HSE06 (partly with r2SCAN force constants) + T-matrix and Boltzmann transport run on 4H-SiC (P63mc), H substitutional on C, 4H structure, H off-center at the quasicubic C site, 1×10²⁰ defects per cm³ in the +1 charge state, ignoring scattering by free carriers, averaged over crystal directions (remark: the same calculation in r2SCAN missed its lab check on dopants that give free carriers; the defect's scattering is probably a little low; from a small supercell, whose images affect the defect strongly; rough, as an atom is too loosely held to be harmonic) finished: reduction in lattice thermal conductivity at 300 K = 74 %, Δ(1/κ) at 300 K = 6.1 m K/kW